DFT results

anatase TiO$_{2}$ co-doped with 1 Y substituting for Ti and 1 interstitial Li per 16 formula units, most stable configuration found, cell and ions fully relaxed, P1 symmetry, ideal anatase axes (a ≤ b), single-domain response at fixed strain, T = 0 K by r2SCAN+rVV10 with PBEsol's Born charges and ε∞ (remark: this method missed its lab check; the cell is polar, so this may be a frozen ferroelectric's response) → orientationally averaged static dielectric constant 49.1, ε$_{a}$(0) 56.7, ε$_{b}$(0) 63.3, static dielectric constant along c 27.3
Ruddlesden-Popper Ca4Ti3O10, (001) film at 0% biaxial strain, space group P21/c, the ideal Ruddlesden-Popper cell's axes a ≤ b, single domain at 0 K and fixed strain by LDA (remark: the same calculation in r2SCAN+rVV10 missed its lab check; the Ruddlesden-Popper cell can't hold tilts that may lower it) → orientationally averaged static dielectric constant 85.3, static relative permittivity along the film normal 31.6, ε$_{a}$(0) 112, ε$_{b}$(0) 112, static dielectric constant along c 31.6
perovskite CaTiO$_{3}$ with 1 Bi and 1 Na both substituting for Ca per 8 formula units, lowest-energy configuration found, zero stress, space group Pm, pseudocubic axes a ≤ b ≤ c, single-domain response at 0 K and constant strain by PBEsol (remark: the same calculation in r2SCAN+rVV10 missed its lab check; the perovskite cell's tilts and polarity may come from its cation order; the cell is polar, so this may be a frozen ferroelectric's response; r2SCAN+rVV10 overestimates undoped CaTiO3's permittivity) → orientationally averaged static dielectric constant 279, ε$_{a}$(0) 382, ε$_{b}$(0) 344, static dielectric constant along c 111
perovskite-type SrZrO$_{3}$ in which 1 Sr are replaced by Bi and 1 Sr by K, per 8 formula units, lowest-energy config. found, stress = 0, SG P1, pseudocubic a ≤ b ≤ c, single domain, 0 K, const. strain by PBEsol (remark: the same calculation in r2SCAN+rVV10 missed its lab check; functionals give different space groups; the cell is polar, so this may be a frozen ferroelectric's response) → orientationally averaged static dielectric constant 52.7, ε$_{a}$(0) 50.3, ε$_{b}$(0) 61.9, static dielectric constant along c 45.9
monoclinic P21/c HfO$_{2}$ co-doped with La (6.25%) and W (3.12%) on the cation sublattice, 0 GPa, Hf$_{29}$La$_{2}$WO$_{64}$ quasirandom supercell, single configuration by r2SCAN+rVV10 → orientationally averaged static dielectric constant, clamped cell 18.8, lowest eigenvalue of the clamped static dielectric tensor 15.1, intermediate principal clamped static permittivity ε^S 19.8, highest principal component of the static clamped-strain permittivity 21.6
perovskite cell of 8 SrTiO$_{3}$ units with co-substitution of 6 Sr by Ca and 6 Ti by Zr, one quasi-random atomic arrangement, lattice vectors frozen at their stress-free values, symmetry P1, pseudo-cubic axes a, b, c from shortest to longest, one domain at 0 K by PBEsol (remark: the same calculation in r2SCAN+rVV10 missed its lab check; the perovskite cell's tilts and polarity may come from its cation order; the cell is polar, so this may be a frozen ferroelectric's response; omits the quantum motion that keeps real SrTiO3 non-polar) → orientationally averaged static dielectric constant 54.2, ε$_{a}$(0) 78.7, ε$_{b}$(0) 50.5, static dielectric constant along c 33.4
perovskite modification of KTaO$_{3}$, (110) film at 0% biaxial strain, space group Pm-3m, pseudocubic axes a ≤ b, single domain at 0 K and fixed strain by r2SCAN+rVV10 with PBEsol's Born charges and ε∞ (remark: this method missed its lab check; the soft mode is very sensitive to the pseudopotentials) → orientationally averaged static dielectric constant 220, static relative permittivity along the film normal 225, ε$_{a}$(0) 222, ε$_{b}$(0) 222, static dielectric constant along c 218
P42/nmc tetragonal Hf$_{0.75}$Zr$_{0.25}$O$_{2}$, Gd on 12.5% of cation sites, compensating O vacancies on 3.12% of O sites, 0 GPa, Hf$_{21}$Zr$_{7}$Gd$_{4}$O$_{62}$ quasirandom supercell, single configuration by PBEsol (remark: the same calculation in r2SCAN+rVV10 missed its lab check; the cell is held, and may deform if free; linear only in small fields; nearer to cubic than to tetragonal) → orientationally averaged static dielectric constant, clamped cell 35.1, lowest eigenvalue of the clamped static dielectric tensor 31.8, intermediate principal clamped static permittivity ε^S 33.5, highest principal component of the static clamped-strain permittivity 40.1